Calculated properties

| Formula | Case | Method | Remark | Result |
|---|---|---|---|---|
| Si(100)-(2×1), with one H on each dimer atom, after replacing 1.7 H per nm² by I | 1.18 nm² cell | r2SCAN+rVV10 | from a provisional projection | initial mean ICOHP of intact Si–Si backbonds, surface Si later bonded to 1 added I -5.35 eV; average back-bond ICOHP to Si after surface modification (unbroken bonds, surface Si with 1 added I) -5.32 eV |
| 4H-SiC(0001), with one H on each top Si atom, after adsorbing 6.1 HF per nm² | 0.98 nm² cell | r2SCAN+rVV10 | a rebuilt layer, which a real surface needn't reach; from a provisional projection; on the hexagonally stacked one of this polytype's two terraces | back-bond strength as mean ICOHP before modification, C–Si bonds that stay intact at surface C bonding to 1 added H -7.08 eV; mean ICOHP of remaining carbon–silicon back bonds after the modification at surface C attached to 1 added H -7.19 eV |
| (101)-oriented α-cristobalite SiO2 with a starting surface fluorine density of 4.9 atoms/nm² and HF then adsorbed to 3.7 molecules/nm² | 1.63 nm² cell | r2SCAN+rVV10 | a rebuilt layer, which a real surface needn't reach; from a provisional projection | average ICOHP of the intact O–Si back bonds before surface modification (lifted surface O bonded to 1 added H) -8.97 eV; ⟨ICOHP⟩ of intact O–Si back bonds after modification (lifted surface O carrying 1 added H) -9.58 eV |
| initially bare Si0.5Ge0.5(100), with buckled dimers (p(2×2)), after adsorbing 0.8 HCl per nm² | 1.23 nm² cell | r2SCAN+rVV10 | from a provisional projection; one random arrangement of the alloy | back-bond strength as mean ICOHP before modification, Ge–Si bonds that stay intact at surface Ge bonding to 1 added H -4.84 eV; mean ICOHP of remaining germanium–silicon back bonds after the modification at surface Ge attached to 1 added H -5.14 eV |
| HCl/β-Si3N4(10-10) (2.3 molecules nm⁻² adsorbed on the clean surface) | 1.32 nm² cell | r2SCAN+rVV10 | a rebuilt layer, which a real surface needn't reach; from a provisional projection | back-bond strength as mean ICOHP before modification, N–Si bonds that stay intact at surface N bonding to 1 added H -10.63 eV; mean ICOHP of remaining nitrogen–silicon back bonds after the modification at surface N attached to 1 added H -8.63 eV |
| a rearranged form of bare C54-TiSi2(001), after adsorbing 0.6 H per nm² | 1.57 nm² cell | r2SCAN+rVV10 | from a provisional projection | back-bond strength as mean ICOHP before modification, Ti–Si bonds that stay intact at surface Ti bonding to 1 added H -2.02 eV; mean ICOHP of remaining titanium–silicon back bonds after the modification at surface Ti attached to 1 added H -1.85 eV |
| (010) face of orthorhombic NiSi (Pnma, b shortest), initially bare, with iodine adsorbed at an areal density of 10.6 atoms nm⁻² | 1.13 nm² cell | r2SCAN+rVV10 | a rebuilt layer, which a real surface needn't reach; from a provisional projection; the starting surface has a lower form | back-bond strength as mean ICOHP before modification, Ni–Si bonds that stay intact at surface Ni bonding to 1 added I -2.10 eV; mean ICOHP of remaining nickel–silicon back bonds after the modification at surface Ni attached to 1 added I -2.32 eV |